Calculated properties

Within DFT (r2SCAN), LaNb₂O₈Sc in I4̄ is found to have a formation energy of -3.38 eV/atom.
the PtSeTe(101̄0) surface in P3̄m1 (d_slab = 13.6 Å) was studied in DFT (PBE), where its calculated band gap equals 0.00 eV.
NiSi₄Ti₃ in Pm was studied in DFT (r2SCAN), where its volume equals 14.1 Å³/atom.
Within DFT (PBE), Al₂O₆Zn₃ in Cm is found to have a volume of 10.9 Å³/atom.
Within DFT (PBEsol), the NaSi₂(001) surface in P4₁32 (d_slab = 4.8 Å) is found to have a surface energy of 0.68 J/m2.
tetragonal barium iron arsenide in I4/mmm was studied in r2SCAN+rVV10 (remark: doubtful), where its density of states within about 0.2 eV of the Fermi level equals 0.631 states/eV per atom.
Within rev-vdW-DF2, the β-trisilicon tetranitride(0001) surface (d_slab = 5.8 Å) (remark: doubtful: it includes the strain energy of another functional's geometry) is found to have a surface energy of 2.89 J/m2. Experiment gives Si3N4 (phase not stated) a mean surface energy of 1.8 J/m² (clean powder surface).
ordered CsHf₀.₅Ti₀.₅Br₃ in P3̄m1 was studied in DFT (LDA) (remark: doubtful: it includes the strain energy of another functional's geometry), where its energy of mixing from CsTiBr3 and CsHfBr3 in the P63/mmc structure equals -6.518 meV/atom.
Within MACE-MPA-0 (machine-learned potential), InN₃Sc₂ in C2/m is found to have a formation energy of -1.20 eV/atom.
Within DFT (PBE), the AgCo(112̄0) surface in P6̄m2 (d_slab = 5.4 Å) is found to have a density of states within about 0.2 eV of the Fermi level of 1.050 states/eV per atom, a spin polarisation near the Fermi level of -64.51 % and a largest spin moment on one atom of 1.822 μB.
Within MACE-MPA-0 (machine-learned potential), CoMnSeTe in P3m1 is found to have a bulk modulus of 63 GPa.
Within DFT (PBEsol), a (11-20) film of TaC (about 8 Å thick) is found to have a lattice constant a of 2.855 Å, a lattice constant b of 5.239 Å, a mean distance to the nearest neighbour of 2.138 Å and a height between the outermost atoms of 5.821 Å.